Simulation summary

Compound & Case & Theory & Remark & Result \\
\hline
pristine TiN (100) facet & surface Ti atom (bonded to 5 N, and to C of the adsorbate; 0.1 Å above the adsorbate-free surface's top heavy atom) beside the adsorbed product of the step AlMe3 → AlMe2* + Me*, adsorbate coverage of 0.86 per nm² & r2SCAN on r2SCAN+rVV10 geometries & the program warned about the relaxation's electronic state; the product may have lower forms & ground-state partial charge on Ti from Bader analysis 1.93 e; atoms-in-molecules (AIM) charge on Ti with the core vacancy present and its charge counted 1.55 e \\
hydroxylated anatase TiO$_{2}$ (001) facet with 4.7 singly coordinated OH groups per nm² & surface Ti atom (bonded to 6 O; 1.5 Å below the adsorbate-free surface's top heavy atom) beside intact adsorbed Hf(NMe2)4, adsorbate coverage of 0.78 per nm² & r2SCAN on r2SCAN+rVV10 geometries & the real surface's full reconstruction is left out; at best metastable, as a reacted form is lower; less sure, as electrons probably drifted into a level that the hole pulls down & atoms-in-molecules (AIM) charge on Ti with the core vacancy present and its charge counted 2.09 e \\